Computed values

Within ωB97X-D3(BJ), the gas-phase ligand exchange SiH2I2 + SiH(CH3)3 → SiH3I + SiI(CH3)3 is found to have a Si–I bond distance (reacting bond, first reactant) of 2.41 angstrom, a Mayer bond order of the reacting Si-I bond in the first reactant of 1.18, a Hirshfeld partial charge on the Si atom of the first reactant of 0.24 e, a Si–H bond length (reacting bond, second reactant) of 1.49 angstrom, a Si–H Mayer bond order in the second reactant (reacting bond) of 0.94 and a net atomic charge of Si in the second reactant from Hirshfeld analysis of 0.36 e.